formula, system, theory, remark, shortest Cr–H distance d_min [angstrom]
"single Cr atom on free-standing graphene with a V4 pore formed by removing a C atom together with its three nearest neighbours, 6 rim atoms each capped by one H", at the top of the penetration barrier, r²SCAN+rVV10, a lower path may be missing, 2.03